Simulation summary

formula & symmetry & case & theory & remark & energy of defect formation with the Fermi level at the gap centre [eV] \\
\hline
bismuth tungstate & Aea2 & O vacancy, site 8b at 0.23 0.25 0.71, in the growth that favours it most & r²SCAN with HSE06 band edges & further charges may be stable; By its imaginary polar vibration the perfect crystal would distort at 0 K, and these numbers are for the undistorted form & -0.61 \\
M'-lutetium tantalate & - & Ta-on-Lu antisite, in the growth that favours it most & r²SCAN with HSE06 band edges & - & -1.32 \\
platinum disulfide & R-3m & Cl dopant on a S site, in the growth that favours it most & r²SCAN+rVV10 with HSE06 band edges & - & 1.16 \\
thorium tetrachloride & I4$_1$/amd & Li interstitial, in the growth that favours it most & r²SCAN+rVV10 with HSE06 band edges & further charges may be stable & -1.21 \\
ZnInGeAs$_3$ & Cm & Co dopant on a Zn site, in the growth that favours it most & r²SCAN+rVV10 with HSE06 band edges & - & 1.05 \\
zirconium silicate & I4$_1$/amd & interstitial Si, in the growth that favours it most & r²SCAN with HSE06 band edges & - & 3.10 \\
In$_2$Ti$_2$O$_7$ & C2/m & N dopant on an O site, site 4i at 0.43 0 0.73, in the growth that favours it most & r²SCAN with HSE06 band edges & - & 2.64 \\
Ba$_2$AsSe$_3$Br & Pnma & Br vacancy, in the growth that favours it most & r²SCAN+rVV10 with HSE06 band edges & further charges may be stable & 1.50 \\